Simulation summary

| Compound | Space group | Case | lab value | Method | Remark | Semilocal electron affinity [eV] | Semilocal ionisation energy [eV] |
|---|---|---|---|---|---|---|---|
| Na2CO3 | P63/mmc | (10-11) surface | - | r²SCAN+rVV10 | about 1.2 eV less on a face of like energy; the crystal distorts in a learned potential | 0.63 | 4.59 |
| (010) AgCd2GaSe4 surface | Cm | - | - | r²SCAN+rVV10 | - | 5.12 | 5.27 |
| CaSnF6 | Fm-3m | (100) surface | - | r²SCAN+rVV10 | - | 3.81 | 10.46 |
| (010) GaAlN2 surface | Pmc21 | - | - | r2SCAN meta-GGA | - | 2.64 | 6.21 |
| (0001) Bi3AsTe6 surface | R3m | - | - | r²SCAN+rVV10 | from the mean of two unlike faces | 4.52 | 4.86 |
| Hg3BeSe4 | I-42m | (001) surface | - | r²SCAN+rVV10 | - | 5.07 | 5.37 |
| AlAsSe3 | Cmc21 | (010) surface | - | r²SCAN+rVV10 | - | 4.37 | 5.53 |
| RbBiTe2 | R-3m | (10-14) surface | - | r²SCAN+rVV10 | - | 3.50 | 4.88 |
| (001) magnesium hexafluoroarsenate surface | P-4m2 | - | - | r²SCAN+rVV10 | - | 4.48 | 10.70 |
| (0001) tungsten sulfide selenide surface | P-3m1 | - | - | r²SCAN+rVV10 | about 0.7 eV less on a face of like energy | 4.41 | 5.41 |
| InNbO4 | P2/c | (010) surface | - | r²SCAN+rVV10 | - | 3.46 | 7.26 |
| AgV3O8 | C2/m | (001) surface | - | r²SCAN+rVV10 | about 1.4 eV more on a face of like energy | 5.54 | 5.88 |
| MoO3-II | P21/m | (001) surface | MoO3 (Pnma): electron affinity 6.4 eV, ionisation energy 9.5 eV | r²SCAN+rVV10 | - | 6.56 | 8.89 |
| (110) BaLaH5 surface | I41md | - | - | r2SCAN meta-GGA | a learned potential puts a cut that couldn't be used 0.11 J/m² lower; the crystal distorts in a learned potential | 2.11 | 4.18 |
| KYCdSe3 | Cmcm | (010) surface | - | r²SCAN+rVV10 | - | 1.11 | 3.62 |
| (100) Hg2CdTe2Se surface | Cmc21 | - | - | r²SCAN+rVV10 | - | 5.05 | 5.18 |
| CuNbO3 | C2/m | (110) surface | - | r²SCAN+rVV10 | - | 5.09 | 6.36 |
| (100) Al2Ge2O7 surface | P21/c | - | - | r²SCAN+rVV10 | - | 4.81 | 9.01 |
| (11-1) Cu2Ga2SeS3 surface | C2 | - | - | r²SCAN+rVV10 | - | 4.05 | 5.28 |
| (010) Cs2Ag2ZrTe4 surface | C222 | - | - | r²SCAN+rVV10 | - | 0.97 | 2.44 |
| (10-10) BaCdOTe surface | P63mc | - | - | r²SCAN+rVV10 | - | 2.56 | 4.74 |
| (0001) Ca2In2S5 surface | P-3m1 | - | - | r²SCAN+rVV10 | - | 4.82 | 5.91 |
| (0001) BaNiTeO6 surface | P312 | - | - | r²SCAN+U | a learned potential puts a cut that couldn't be used 0.21 J/m² lower | 2.08 | 3.97 |
| (110) Pb2WO5 surface | C2/m | - | - | r²SCAN+rVV10 | about 1.0 eV more on a face of like energy | 2.40 | 5.57 |
| Rb3CuO2 | P21/c | (10-2) surface | - | r2SCAN meta-GGA | - | -0.45 | 1.43 |
| BaTe2O6 | Cmcm | (110) surface | - | r²SCAN+rVV10 | - | 3.31 | 5.97 |
| (101) Rb2TiBr4F2 surface | I4/mmm | - | - | r²SCAN+rVV10 | the crystal distorts in a learned potential | 4.70 | 6.48 |
| (001) AgIn3As2S2 surface | P-4m2 | - | - | r²SCAN+rVV10 | - | 5.24 | 5.43 |
| ZnInGaO4 | R3m | (11-20) surface | - | r²SCAN+rVV10 | - | 4.29 | 6.11 |
| (001) Na2BeB2O5 surface | C2/c | - | - | r²SCAN+rVV10 | - | -0.02 | 5.70 |
| (211) pyrochlore Y2Mn2O7 surface | - | - | - | r²SCAN+rVV10 | a learned potential puts a cut that couldn't be used 0.44 J/m² lower | 4.07 | 5.90 |
| (010) InGa3O6 surface | P-1 | - | - | r²SCAN+rVV10 | - | 4.31 | 6.97 |